crystal; symmetry; functional; result
monoclinic Ag₈Au₃; #12; r2SCAN meta-GGA; "reflection dip wavelength λ_dip 410 nm; dip reflectance 29 %"
Y6SiTe3S2; C2/m; r2SCAN+rVV10; electronic density of states N(E_F) with SO coupling 0.37 per eV per atom
tetragonal ordered Mg₀.₅Zn₂.₅Zr₂; #123; r2SCAN meta-GGA; "L* 79; a* 1; CIE 1976 b* coordinate 0.00; C* 1"
cubic HfInNiRh; #216; r2SCAN meta-GGA; "elastic stiffness constant C11 215 GPa; elastic stiffness constant C12 152 GPa; elastic stiffness constant C44 82.1 GPa"